Calculations on Zn2BeCrN4 in I-4 (compare: mixture) with DFT (PBEsol) yield a PBEsol equilibrium volume of 9.99 Å³/atom and a PBEsol formation enthalpy ΔH_f at 0 K of -0.415 eV atom⁻¹.